Simulation summary

At the r2SCAN + spin-orbit coupling level, In2HfI6 (No. 148) shows a r2SCAN+SOC band gap of 1.89 eV.
According to r2SCAN + spin-orbit coupling, Lu2MoO6 (I-42m) has a r2SCAN+SOC band gap of 3.54 eV.
According to r2SCAN + spin-orbit coupling, Sr2IrNbO6 (No. 11) has a r2SCAN+SOC band gap of 0.81 eV.
According to r2SCAN + spin-orbit coupling, PaSbSe4 (No. 12) has a r2SCAN+SOC band gap of 0.78 eV.
At the r2SCAN + spin-orbit coupling level, LaTe2O5Br (No. 139) shows a r2SCAN+SOC band gap of 2.68 eV.
According to r2SCAN + spin-orbit coupling, Cs3BiU2S9 (No. 164) has a r2SCAN+SOC band gap of 0.42 eV.
According to r2SCAN + spin-orbit coupling, FrLa3F10 (No. 225) has a r2SCAN+SOC band gap of 6.91 eV.
According to r2SCAN + spin-orbit coupling, CaHfCl6 (P-31c) has a r2SCAN+SOC band gap of 4.56 eV.
According to r2SCAN + spin-orbit coupling, RbLi3Ta4O12 (No. 204) has a r2SCAN+SOC band gap of 3.34 eV.
At the r2SCAN + spin-orbit coupling level, C5H6O6U (P21/c) shows a r2SCAN+SOC band gap of 2.58 eV.
According to r2SCAN + spin-orbit coupling, C2H4N4O3S (No. 14) has a r2SCAN+SOC band gap of 3.44 eV.
According to r2SCAN + spin-orbit coupling, Ca6N3H2I (P-3m1) has a r2SCAN+SOC band gap of 2.05 eV.